Crystal	Symmetry	Case	Functional	Remark	Result
B1 magnesium oxide	-	Bi replacing Mg, charge +1, no free-carrier scattering	HSE06 (partly with r²SCAN force constants) + T-matrix and Boltzmann transport	the same calculation in r2SCAN missed its lab check on dopants that give free carriers; the defect's scattering is probably a little low	lattice thermal conductivity at 300 K for a defect concentration of 1 × 10¹⁷ cm⁻³ 54.8 W m⁻¹ K⁻¹; lattice thermal conductivity (LTC) with 1 × 10^18 defects/cm^3 at T = 300 K 54.2 W m⁻¹ K⁻¹; phonon thermal conductivity at 300 K and a defect density of 1 × 10¹⁹ cm⁻³ 49.8 W m⁻¹ K⁻¹; lattice contribution to the thermal conductivity at 300 K with 1 × 10²⁰ defects per cm³ 32.8 W m⁻¹ K⁻¹; lattice thermal conductivity κL (300 K, 1e21 defects/cm³) 11.2 W m⁻¹ K⁻¹
gaseous GeH3Cl	-	name: chlorogermane	binary-encounter-Bethe (BEB) theory on Hartree-Fock orbitals with an ωB97M-V threshold	not checked against measurements	electron energy at the ionization cross section maximum 64 eV
hydroxylated wurtzite ZnO(0001) (5.6 bridging OH/nm²)	-	surface Zn atom (bonded to 4 O, and to Cl of the adsorbate; 1.2 Å below the adsorbate-free surface's top heavy atom) beside reacted BCl3 (split into BCl (on O) and 2 × Cl (on Zn)), coverage 0.92 per nm²	r²SCAN ΔSCF on r²SCAN+rVV10 geometries	its lab check passed, but had no case like this; the slab has an unscreened polarization field; the slab's own field lowers the top's lines by roughly 0.2 eV against the substrate's; other products may be lower	Zn 2p3/2 CLS relative to the substrate component 0.21 eV; Zn 2p3/2 BE shift from the substrate line (initial-state part only) -0.06 eV
F⁻-induced Si–Si bond breaking in water at a SiHF-Si edge position of the H-passivated Si10 cage mimicking Si(100)	-	3 further explicit waters, etchant at 1 mol/L, associative path	LC-ωPBE-D3(BJ)/SMD//B3LYP-D4	this method missed its lab check; no saddle was found, so a constrained structure stands in for it; in ωB97M-V/SMD it lies below a neighboring minimum, so is no barrier from that side	free energy of the Si–F bond-forming transition state TS1 relative to the isolated reactants at 25 °C 34.4 kJ/mol
dried amorphous SiO2, with strained, exposed Si and 1.4 free OH per nm²	-	S atom (in C2H5S; bonded to C, and to Si of the surface; accepting an H bond from O) of reacted EtSH (split into C2H5S (on Si) and H (on O)), coverage 0.69 per nm²	r²SCAN ΔSCF on r²SCAN+rVV10 geometries	its lab check passed, but had no case like this; one small patch, and a learned potential made the glass; the surface is metastable, as it has a lower form; other products may be lower	S 2p3/2 binding energy (referenced to the vacuum level of the adsorbate-free surface, calibrated to one measured line) 168.22 eV
YSi	Cmcm	interstitial N	r²SCAN	not checked against measurements	relative formation energy of N (most stable site = 0) under extreme Y-rich conditions, at which a native defect forms at no energy cost 0.61 eV; relative formation energy of N (most stable site = 0) under extreme Si-rich conditions, at which a native defect forms at no energy cost 0.00 eV; formation energy relative to the most stable N site, at the midpoint of the chemical potential range 0.00 eV
gas-phase ion-pair formation e⁻ + TaCl(OMe) → Ta(OMe)⁺ + Cl⁻ + e⁻	-	-	r²SCAN-D4//ωB97X-D3(BJ)	not checked against measurements; a ground state's spin is unsure	thermochemical onset at 0 K 8.36 eV
an isolated pair of neutral Mn and Kr atoms	-	lowest electronic state found, spin-unrestricted	scalar-relativistic r²SCAN	-	expectation value of S² at a separation of 3.25 Å 8.78; expectation value of S² at a separation of 3.5 Å 8.78; expectation value of S² at a separation of 3.75 Å 8.78
amorphous In-Ga oxide (In:Ga = 1:2)	-	In atom (bonded to 5 O; 2.98 Å from the defect) at interstitial H (charge -1; as a hydroxyl; nearest metals In at 2.4 Å, In at 2.7 Å, In at 2.7 Å, In at 2.8 Å and In at 3.0 Å)	HSE06 on r²SCAN geometries	such values missed their lab check, which had only other elements; a learned potential made the glass; it may ionize in a larger cell; metals trap two of the electrons, and in HSE06 such forms are almost never as stable as charge +1; includes a lasting rearrangement of the glass	¹¹⁵In NMR quadrupolar coupling parameter C_Q -166 MHz
Si(111), with one H on each top Si atom	-	etch step (*Si)SiCl3 + HF(g) → *SiH + SiCl3F(g) (HF breaking the last Si-Si back bond), 1.15 nm² cell	ωB97M-V//r²SCAN+rVV10 with a CCSD(T) cluster correction	not checked against measurements	adsorption energy before reaction (negative if bound) -0.17 eV; overall reaction energy, separated reactants to separated products -0.93 eV; energy of the adsorbed products relative to the separated reactants, before desorption -1.11 eV; desorption energy of the gaseous reaction product 0.18 eV
Al-doped polar orthorhombic Hf0.5Zr0.5O2 (Pca2₁) with Al on 6.25% of cation sites and charge-compensating vacancies on 1.56% of O sites	-	(001) film at 0% biaxial strain, one quasi-random Hf15Zr15Al2O63 cell, uniform polarization reversal through the tetragonal structure	LDA	the same calculation in r2SCAN+rVV10 missed its lab check; the tetragonal structure is distorted; real films switch at far lower fields	ideal coercive field from the steepest point of the switching energy profile, forward 8.4 MV/cm; backward-switching intrinsic Ec, from the steepest gradient of the energy–polarization path 5.6 MV/cm
NiRhP	P-62m	r2SCAN structure	PBEsol + Boltzmann transport with a constant mean free path	not checked against measurements	transverse ordinary magnetoresistance Δρ/ρ0 (three-axis mean, B × mean free path = 100 T·nm) 0.92 %; transverse ordinary magnetoresistance Δρ/ρ0 (three-axis mean, B × mean free path = 1000 T·nm) 39 %; orbital contribution to the longitudinal magnetoresistance at Bλ = 100 T nm, averaged over x, y and z 0.16 %; orbital contribution to the longitudinal magnetoresistance at Bλ = 1000 T nm, averaged over x, y and z 4.2 %
Ru(0001) (clean surface)	-	inhibitor layer of trimethylamine (bound by NMe3 → C3H8N* + ½ H2), 1.57 nm² cell	rev-vdW-DF2//r²SCAN+rVV10	r2SCAN+rVV10 missed its lab check on layers' densities and losses; its electronic state is in doubt	reaction energy per molecule for raising the grafting density from 3.2 to 3.8 nm⁻² 0.60 eV
SiO2 on the (001) surface of Si0.75Ge0.25 constrained in plane to the silicon lattice	-	Si atom (bonded to 1 Ge at 2.38 Å and 2 Si at 2.39 to 2.44 Å; 2.1 Å from the defect's centre; 3.7 Å into the Si0.75Ge0.25 from the interface) at a Si vacancy (charge 0; 4.8 Å into the Si0.75Ge0.25 from the interface) in a stack	HSE06 ΔSCF	atoms' shifts narrowly missed their lab check; one small model of the interface; the alloy is an ordered stand-in; the frozen core made Si's shifts 12% too large in test molecules	Si 2p CLS vs. the mean BE in the defect-free Si0.75Ge0.25 interior 0.21 eV
clean RuAl(110) surface after uptake of 4.0 Br atoms/nm²	-	reaction Br(g) → Br(surface), 1.00 nm² cell	RPBE//r²SCAN+rVV10	r2SCAN+rVV10 missed its lab check; r2SCAN+rVV10's magnetism here may be an artefact	mean ΔE_rxn from zero up to this coverage -2.78 eV
C	Fd-3m	Cd on C's site, charge -2, no free-carrier scattering, 1e20 defects/cm³	PBEsol (partly with r²SCAN force constants) + T-matrix and Boltzmann transport	the same calculation in r2SCAN missed its lab check on dopants that give free carriers; from a small supercell, whose images affect the defect strongly	lattice thermal conductivity κL at 300 K in the mass-only approximation for defect scattering 536 W m⁻¹ K⁻¹; κ_lat at 300 K with the defect modeled as a pure force-constant perturbation 826 W m⁻¹ K⁻¹